DFT results

alpha-quartz SiO2 in P3221, Mg on Si's site next to Sn on Si's site, in its lowest form at each charge | HSEsol (remark: the supercell may bias an open shell's anisotropy; not checked against measurements) | lowest principal value of the elastic dipole (positive if it expands the crystal) (charge -1, Fermi level at the valence band top) -6.0 eV | middle principal value of the elastic dipole (positive if it expands the crystal) (charge -1, Fermi level at the valence band top) 2.1 eV | highest principal value of the elastic dipole (positive if it expands the crystal) (charge -1, Fermi level at the valence band top) 11.6 eV